DFT results

Crystal, Space group, Theory, Result
Fe3Co4Si, I4/mmm, r2SCAN meta-GGA, net magnetic moment μ 1.97 μB per atom
DyTl7, Fm-3m, "r²SCAN, from the optical spectrum", intraband plasma frequency 5.58 eV
orthorhombic CaZrO3, -, "an optimally tuned hybrid (PBE-based, with a spin-orbit correction)", calculated lowest direct band gap minus fundamental band gap from the optimally tuned hybrid 0.00 eV
BeCdGe2P4, I-4, DD-r²SCANH with spin-orbit coupling, minimum direct energy gap less the fundamental gap with the dielectric-dependent hybrid DD-r²SCANH 0.30 eV
BaSr3O4(100) surface, Pm-3m, r2SCAN meta-GGA, surface energy 0.49 J/m^2
ScGe, Cmcm, r2SCAN meta-GGA, product of bulk resistivity and electron mean free path 15.8 10⁻¹⁶ Ω m²; product of bulk resistivity and mean free path along the most favourable axis 7.4 10⁻¹⁶ Ω m²; (ρλ)_max (worst axis) 50.1 10⁻¹⁶ Ω m²; spin polarization of the current (negative for minority spin) 0.00 %
BaTiOF4, Pbcm, "r²SCAN with independent particles and HSE06's gap, at long wavelengths", IPA birefringence Δn(0) in the static limit 0.110; long-wavelength refractive index (IPA) 1.73
D03 FeCo3(100) surface, -, r2SCAN meta-GGA, surface energy 2.68 J/m^2